DFT results

[DFT (r2SCAN)] Ir3ReY2 [R-3m]: G-modulus = 86 GPa, Young's modulus E = 226 GPa
[DFT (r2SCAN)] SnFeHf [F-43m], (100) facet: E_vac − EF = 3.5 eV
[derived from a search for surface states (r²SCAN)] ordered GeSe0.75S0.25 [Pmn2_1] (remark: may differ on a face or cut of like energy; the crystal distorts in a learned potential): semilocal Eg(surface)/Eg(bulk) = 100 %
[DFT (r2SCAN)] Ta12ScAs8S8 [R3m]: net magnetic moment μ = 0.0 Bohr magnetons per atom